Computed values

Formula	Space group	Case	Method	Remark	Result
Pd3Si	#82	-	MACE-MPA-0 (machine-learned potential)	-	polycrystalline shear modulus in the Voigt-Reuss-Hill approximation 28.80 GPa; E_VRH 81.50 GPa; stiffness matrix element C11 181.8 GPa; stiffness matrix element C12 166.7 GPa; stiffness matrix element C13 131.7 GPa; stiffness matrix element C33 214.3 GPa
Tl2SeBr6	#87	neutral Se vacancy (VSe), 36-atom cell, μ_i = μ_i(pure element)	vdW-DF2	doubtful: it includes the strain energy of another functional's geometry	formation energy 2.89 eV
MgZrSe2	P63/mmc	-	SevenNet-l3i5+D3(BJ) (machine-learned potential)	-	polycrystalline shear modulus in the Voigt-Reuss-Hill approximation 43.15 GPa; E_VRH 111.8 GPa; stiffness matrix element C11 140.2 GPa; stiffness matrix element C12 65.26 GPa; stiffness matrix element C13 60.13 GPa; stiffness matrix element C33 171.8 GPa
NaSbS2	-	(001) film, about 11 Å thick	BEEF-vdW	-	E_vac − E_CBM 4.31 eV
As2Se3	#12	Re substitutional on As (ReAs) (6-fold site), 1 of 12 replaced	TASK	-	total magnetization of the cell 2.004 μ_B; largest single-site spin moment (m_max) 1.704 μ_B
TiTe	Pnma	(110) surface, 9.7 Å film	HISS+SOC	doubtful: it includes the strain energy of another functional's geometry	surface energy σ 1.04 J m⁻²
NiSn(11-20) slab	#194	d_slab = 13.7 Å	DFT (r2SCAN)	-	work function Φ 4.57 eV
Zr2WGe2	#127	Hf substitutional on Zr (HfZr), 1 of 12 replaced	mBEEF	-	DOS within ~0.4 eV of E_F 0.347 states/eV per atom
Hf2Cr3Si	#194	Ge substitutional on Si (GeSi), 16.7% Ge substitution	DFT (r2SCAN)	-	DOS within ~0.4 eV of E_F 0.879 states/eV per atom
MgRhSi2(010) slab	#63	d_slab = 17.9 Å	v2-sregTM	-	DOS within ~0.2 eV of E_F 0.244 states/eV per atom
Ti2RuCoSi2(100) slab	#31	d_slab = 7.6 Å	DFT (r2SCAN)	-	average nearest-neighbor distance ⟨d_NN⟩ 2.341 Å; extent of the slab's atomic coordinates along the surface normal 6.193 Å; shortest interatomic distance d_min 2.167 Å
Pt4PdCu7	#164	-	DFT (LDA)	-	DOS within ~0.4 eV of E_F 0.408 states/eV per atom
CaLaPt4In2	P-6m2	(11-20) surface, 11.5 Å film	r2SCAN+SOC	-	work function Φ 3.73 eV
V2NiCu	#123	-	DFT (LDA)	doubtful: it includes the strain energy of another functional's geometry	E_f -0.04 eV per atom
WTi2C2Si	P3m1	neutral Si-on-W antisite (3-fold site), 48-atom cell, from the pure elements	DFT (r2SCAN)	-	formation energy 1.73 eV
ZrTiSiGe	#6	-	DFT (LDA)	doubtful: the average over energy may be far from the value at the Fermi level itself, and can even change the other way	DOS within ~0.4 eV of E_F 0.443 states/eV per atom